We ran r2SCAN meta-GGA on Au3Fe2Pd4 [C2/m] and found that its mean Bader basin volume V_Bader of Fe is 11.0 Å³, its mean Bader basin volume V_Bader of Pd is 15.6 Å³ and its mean Bader basin volume V_Bader of Au is 17.7 Å³.
When C16H19ClFN [P-1] is calculated with r2SCAN+rVV10, the mean Bader basin volume V_Bader of C is 10.4 Å³, the mean Bader basin volume V_Bader of H is 6.1 Å³, the mean Bader basin volume V_Bader of N is 8.5 Å³, the mean Bader basin volume V_Bader of Cl is 35.3 Å³ and the mean Bader basin volume V_Bader of F is 16.2 Å³.
We ran r2SCAN meta-GGA on AlPd5 [P-62m] and found that its mean Bader basin volume V_Bader of Pd is 16.1 Å³ and its mean Bader basin volume V_Bader of Al is 7.2 Å³.
We ran r2SCAN meta-GGA on Al7Co6Nd7 [P4/mbm] and found that its mean Bader basin volume V_Bader of Nd is 21.1 Å³, its mean Bader basin volume V_Bader of Co is 21.9 Å³ and its mean Bader basin volume V_Bader of Al is 17.3 Å³.
When MnPt3Sb8 [R-3] is calculated with r2SCAN meta-GGA, the mean Bader basin volume V_Bader of Mn is 13.9 Å³, the mean Bader basin volume V_Bader of Pt is 22.9 Å³ and the mean Bader basin volume V_Bader of Sb is 24.5 Å³.
We ran r2SCAN+rVV10 on Po3ThTl2 [C2/m] and found that its mean Bader basin volume V_Bader of Th is 26.0 Å³, its mean Bader basin volume V_Bader of Tl is 33.2 Å³ and its mean Bader basin volume V_Bader of Po is 46.7 Å³.
When BiDyPt [F-43m] is calculated with r2SCAN meta-GGA, the mean Bader basin volume V_Bader of Dy is 17.3 Å³, the mean Bader basin volume V_Bader of Pt is 27.3 Å³ and the mean Bader basin volume V_Bader of Bi is 30.1 Å³.
We ran r2SCAN meta-GGA on CuOP2Y2 [C2/m] and found that its mean Bader basin volume V_Bader of Y is 13.9 Å³, its mean Bader basin volume V_Bader of Cu is 13.6 Å³, its mean Bader basin volume V_Bader of P is 24.7 Å³ and its mean Bader basin volume V_Bader of O is 13.7 Å³.